Crystal & Case & Method & Remark & Result \\
\hline
clean hexagonal La$_{2}$O$_{3}$(0001) & Mo atom (bonded to 6 F, and to O of the surface) of intact adsorbed MoF6, surface coverage 0.83 nm⁻² & PBEsol ΔSCF on r2SCAN+rVV10 geometries & its lab check passed, but had no case like this; partly dissociated, with a bond stretched by over 18%; its calibration, in a metal, may not carry over; at best metastable, as a reacted form is lower; a bond of the surface opens; a little less sure, as it converged slowly; functionals disagree widely; less sure for a transition metal in a compound & core-level Mo 3d5/2 binding energy (from the vacuum level of the adsorbate-free surface, calibrated to one measured line) 237.76 eV \\
α-cristobalite SiO$_{2}$(101) surface with 4.9 single silanol groups per nm² & Mo atom (in a molecule with no bond to the surface; bonded to 12 C) of intact adsorbed Mo(C6H6)2, surface coverage 0.61 nm⁻² & PBEsol ΔSCF on r2SCAN+rVV10 geometries & its lab check passed, but had no case like this; its calibration, in a metal, may not carry over; less sure for a transition metal in a compound & core-level Mo 3d5/2 binding energy (from the vacuum level of the adsorbate-free surface, calibrated to one measured line) 232.70 eV \\
bare (111)-oriented copper surface & Mo atom (bonded to 4 N) of intact adsorbed Mo(NtBu)2(NMe2)2, surface coverage 0.67 nm⁻² & RPBE ΔSCF on r2SCAN+rVV10 geometries & its lab check passed, but had no case like this; its calibration, in a metal, may not carry over; less sure for a transition metal in a compound & core-level Mo 3d5/2 binding energy (from the Fermi level, calibrated to one measured line) 229.67 eV \\
bare (110)-oriented molybdenum surface & surface Mo atom (bonded to 10 Mo, and to O and C of the adsorbate; level with the adsorbate-free surface's top heavy atom; one of 3 alike) beside intact adsorbed Cr(CO)6, surface coverage 0.89 nm⁻² & PBEsol ΔSCF on r2SCAN+rVV10 geometries & its lab check passed, but had no case like this & core-level Mo 3d5/2 binding energy (from the Fermi level, calibrated to one measured line) 227.85 eV; core-level Mo 3d5/2 binding-energy shift (relative to the substrate's own line) -0.05 eV \\
clean Si(100)-p(2×2) with buckled dimers & Mo atom (in Cl3Mo; bonded to 3 Cl, and to 3 Si of the surface) of reacted MoCl5 (split into Cl3Mo (on Si) and 2 × Cl (on Si)), surface coverage 0.85 nm⁻² & PBEsol ΔSCF on r2SCAN+rVV10 geometries & its lab check passed, but had no case like this; its calibration, in a metal, may not carry over; other products may be lower; about the mean of a spin-split line; less sure for a transition metal in a compound & core-level Mo 3d5/2 binding energy (from the vacuum level of the adsorbate-free surface, calibrated to one measured line) 233.09 eV \\
bare TiSi$_{2}$ (001) substrate (C54 phase) & Mo atom (bonded to 5 Cl, and to 2 Si and 2 Ti of the surface) of intact adsorbed MoCl5, surface coverage 0.64 nm⁻² & r2SCAN ΔSCF on r2SCAN+rVV10 geometries & its lab check passed, but had no case like this; the thin slab distorts; the surface is metastable, as it has a lower form; its calibration, in a metal, may not carry over; at best metastable, as a reacted form is lower; about the mean of a spin-split line; less sure for a transition metal in a compound & core-level Mo 3d5/2 binding energy (from the Fermi level, calibrated to one measured line) 228.20 eV \\